Simulation summary

With PBEsol on HSE06 geometries, we obtain for an Ag-on-Ti substitution in tetragonal O₃SrTi (charge -2, spin 1/2, about Ci symmetry, nucleus: Ti with 6 O at 1.80 to 2.02 Å, 3.89 Å from the atom with the most spin, mean of 2 alike) (remark: not checked against measurements; some of the distortion may be the host's own) a quadrupole coupling eQVzz/h of ⁴⁷Ti of -30.2 MHz.
With PBEsol on HSE06 geometries, we obtain for a Tc-on-Ti substitution in rutile (O₂Ti) (charge 0, spin 3/2, about D2h symmetry, nucleus: Ti with 6 O at 1.93 to 2.00 Å, 2.98 Å from the atom with the most spin, mean of 2 alike) (remark: not checked against measurements) a quadrupole coupling eQVzz/h of ⁴⁷Ti of -14.6 MHz.
Calculations on a defect pair of a Li-on-Al substitution and a Ti-on-Al substitution in wurtzite AlN (charge -2, spin 1/2, about Cs symmetry, nucleus: Ti with 4 N at 1.86 to 2.16 Å, part of the defect and with the most spin) with PBEsol on HSE06 geometries (remark: not checked against measurements) yield a quadrupole coupling eQVzz/h of ⁴⁷Ti of 26.4 MHz.
With r2SCAN on HSE06 geometries, we obtain for a defect pair of a F-on-O substitution and a Ti-on-Mg substitution in MgO (space group Fm-3m, No. 225) (charge 0, spin 3/2, about Cs symmetry, nucleus: Ti with 5 O at 2.22 to 2.23 Å and 1 F at 2.28 Å, part of the defect and with the most spin) (remark: not checked against measurements) a quadrupole coupling eQVzz/h of ⁴⁷Ti of 33.0 MHz.
With r2SCAN on HSE06 geometries, we obtain for Ti on Hf's site in HfO2 (space group Pca21) (charge +1, spin 1/2, about C1 symmetry, nucleus: Ti with 7 O at 1.89 to 2.26 Å, part of the defect, 2.14 Å from the atom with the most spin) (remark: not checked against measurements; a lower, rearranged state exists; the electron may be partly the host's own) a quadrupole coupling eQVzz/h of ⁴⁷Ti of 30.9 MHz.